Simulation summary

amorphous indium zinc oxide with an atomic In:Zn ratio of 1:2, Zn atom (bonded to 4 O at 1.89 to 2.03 Å) (the lower in coupling of 2 such), defect-free, melt-quenched sample 7 by HSE06 on r2SCAN geometries (remark: such values missed their lab check; a learned potential made the glass) => ⁶⁷Zn quadrupolar coupling constant C_Q -18.1 MHz